First-principles data

surface reaction cyclo[CH(O)CHCHCHCHCH](ads) → cyclo[CCH(O)CHCHCHCH](ads) + H(ads) on Ru(10-11); harmonic transition-state theory on RPBE//rev-vdW-DF2; log10 of the forward rate constant in s⁻¹ (200 °C) 7.0; log10 of the forward rate constant in s⁻¹ (300 °C) 8.1; log10 of the forward rate constant in s⁻¹ (400 °C) 8.8; log10 of the backward rate constant in s⁻¹ (300 °C, per site at unit coverages) 8.0